Calculated properties

| Compound | Symmetry | Case | Functional | Remark | CBM effective mass [m_0] |
|---|---|---|---|---|---|
| HgCs₂S₂ | C2/m, No. 12 | - | DFT-PBEsol | - | 0.44 |
| CsLuCdS3 | Cmcm | - | DFT-r2SCAN | doubtful | 0.59 |
| Mg₃BeS₄ | I4̄2m, No. 121 | lattice parameters set to BeCd₃S₄ values | mTASK | - | 0.44 |
| Ga₂Al₂BaO₇ | P6₃/m, No. 176 | - | r²SCAN+rVV10+SOC | - | 0.39 |